Calculated properties

SrPdGeSi2 [I4mm, tetragonal]
functional: r2SCAN meta-GGA
electric field gradient (EFG) Vzz at silicon nuclei: 4.57 ×10²¹ V/m²
silicon electric field gradient (EFG) asymmetry parameter: 0.38

Eu5O4(SeO3)2Cl3 [C2/m, monoclinic]
functional: r2SCAN meta-GGA
electric field gradient (EFG) Vzz at selenium nuclei: -36.7 ×10²¹ V/m²
selenium electric field gradient (EFG) asymmetry parameter: 0.11

HfRhIrCu [Pmmm]
functional: r2SCAN meta-GGA
electric field gradient (EFG) Vzz at copper nuclei: -2.23 ×10²¹ V/m²
copper electric field gradient (EFG) asymmetry parameter: 0.08
Cu quadrupolar coupling constant CQ (absolute value): 11.9 MHz
highest NQR transition frequency for Cu: 5.93 MHz

Mg4PdAg2Au [R-3m, rhombohedral]
functional: r2SCAN meta-GGA
electric field gradient (EFG) Vzz at palladium nuclei: -0.72 ×10²¹ V/m²
palladium electric field gradient (EFG) asymmetry parameter: 0.00
Pd quadrupolar coupling constant CQ (absolute value): 11.5 MHz
highest NQR transition frequency for Pd: 3.44 MHz
electric field gradient (EFG) Vzz at silver nuclei: 0.20 ×10²¹ V/m²
silver electric field gradient (EFG) asymmetry parameter: 0.00

vacancy-ordered double perovskite Cs2HfBr6 [Fm-3m, cubic]
functional: r2SCAN+rVV10
electric field gradient (EFG) Vzz at cesium nuclei: 0.00 ×10²¹ V/m²
electric field gradient (EFG) Vzz at hafnium nuclei: 0.00 ×10²¹ V/m²
electric field gradient (EFG) Vzz at bromine nuclei: 12.7 ×10²¹ V/m²
bromine electric field gradient (EFG) asymmetry parameter: 0.00
Br quadrupolar coupling constant CQ (absolute value): 95.1 MHz
highest NQR transition frequency for Br: 47.6 MHz

C32H30Si2 [P-1]
functional: r2SCAN+rVV10
electric field gradient (EFG) Vzz at silicon nuclei: 3.03 ×10²¹ V/m²
silicon electric field gradient (EFG) asymmetry parameter: 0.05

SrMgCuSn2 [I-4m2, tetragonal]
functional: r2SCAN meta-GGA
electric field gradient (EFG) Vzz at strontium nuclei: 1.60 ×10²¹ V/m²
strontium electric field gradient (EFG) asymmetry parameter: 0.00
Sr quadrupolar coupling constant CQ (absolute value): 11.8 MHz
highest NQR transition frequency for Sr: 1.97 MHz
electric field gradient (EFG) Vzz at magnesium nuclei: -0.78 ×10²¹ V/m²
magnesium electric field gradient (EFG) asymmetry parameter: 0.00

Y3Ni2Au [P4/mmm, tetragonal]
functional: r2SCAN meta-GGA
electric field gradient (EFG) Vzz at nickel nuclei: 0.04 ×10²¹ V/m²

LaPd2Bi [Pmmn]
functional: r2SCAN meta-GGA
electric field gradient (EFG) Vzz at lanthanum nuclei: -3.93 ×10²¹ V/m²
lanthanum electric field gradient (EFG) asymmetry parameter: 0.71
La quadrupolar coupling constant CQ (absolute value): 19.6 MHz
highest NQR transition frequency for La: 3.97 MHz
electric field gradient (EFG) Vzz at palladium nuclei: 13.5 ×10²¹ V/m²
palladium electric field gradient (EFG) asymmetry parameter: 0.23

Tl3NbSe3S [R3m]
functional: r2SCAN+rVV10
electric field gradient (EFG) Vzz at thallium nuclei: -12.3 ×10²¹ V/m²
thallium electric field gradient (EFG) asymmetry parameter: 0.20
electric field gradient (EFG) Vzz at niobium nuclei: -0.56 ×10²¹ V/m²
niobium electric field gradient (EFG) asymmetry parameter: 0.00
Nb quadrupolar coupling constant CQ (absolute value): 4.37 MHz
highest NQR transition frequency for Nb: 0.728 MHz

SrCaPd4In2 [P-6m2]
functional: r2SCAN meta-GGA
electric field gradient (EFG) Vzz at strontium nuclei: -6.90 ×10²¹ V/m²
strontium electric field gradient (EFG) asymmetry parameter: 0.00
Sr quadrupolar coupling constant CQ (absolute value): 50.9 MHz
highest NQR transition frequency for Sr: 8.49 MHz
electric field gradient (EFG) Vzz at calcium nuclei: -2.48 ×10²¹ V/m²
calcium electric field gradient (EFG) asymmetry parameter: 0.00

Y3Mg3Rh2Cu [P-62m, hexagonal]
functional: r2SCAN meta-GGA
electric field gradient (EFG) Vzz at yttrium nuclei: 3.82 ×10²¹ V/m²
yttrium electric field gradient (EFG) asymmetry parameter: 0.64
electric field gradient (EFG) Vzz at magnesium nuclei: -0.45 ×10²¹ V/m²
magnesium electric field gradient (EFG) asymmetry parameter: 0.13
Mg quadrupolar coupling constant CQ (absolute value): 2.15 MHz
highest NQR transition frequency for Mg: 0.644 MHz

La3Ru2Zn [P4/mmm]
functional: r2SCAN meta-GGA
electric field gradient (EFG) Vzz at ruthenium nuclei: 0.71 ×10²¹ V/m²
ruthenium electric field gradient (EFG) asymmetry parameter: 0.00
Ru quadrupolar coupling constant CQ (absolute value): 7.86 MHz
highest NQR transition frequency for Ru: 2.36 MHz
electric field gradient (EFG) Vzz at zinc nuclei: 2.38 ×10²¹ V/m²
zinc electric field gradient (EFG) asymmetry parameter: 0.00

SrCo2In9 [P6/mmm, hexagonal]
functional: r2SCAN meta-GGA
electric field gradient (EFG) Vzz at strontium nuclei: -1.12 ×10²¹ V/m²
strontium electric field gradient (EFG) asymmetry parameter: 0.00
Sr quadrupolar coupling constant CQ (absolute value): 8.25 MHz
highest NQR transition frequency for Sr: 1.38 MHz
electric field gradient (EFG) Vzz at cobalt nuclei: -1.60 ×10²¹ V/m²
cobalt electric field gradient (EFG) asymmetry parameter: 0.00

V2CoAl [I4/mmm, tetragonal]
functional: r2SCAN meta-GGA
electric field gradient (EFG) Vzz at cobalt nuclei: 1.45 ×10²¹ V/m²
cobalt electric field gradient (EFG) asymmetry parameter: 0.00
Co quadrupolar coupling constant CQ (absolute value): 14.7 MHz
highest NQR transition frequency for Co: 3.15 MHz
electric field gradient (EFG) Vzz at aluminum nuclei: 0.36 ×10²¹ V/m²
aluminum electric field gradient (EFG) asymmetry parameter: 0.00

defect chalcopyrite HgIn2Te4
functional: r2SCAN+rVV10
electric field gradient (EFG) Vzz at tellurium nuclei: -22.0 ×10²¹ V/m²
tellurium electric field gradient (EFG) asymmetry parameter: 0.42